caesium chlorate (CsClO3) (R3m) by HSE06 => calculated smallest valence-to-conduction band separation at the same k-point 6.98 eV
Hg2GeSe4 (I-4) by r2SCAN+rVV10 => calculated smallest valence-to-conduction band separation at the same k-point 0.77 eV; vs observed: band gap 1.17 eV (low-temperature tetragonal)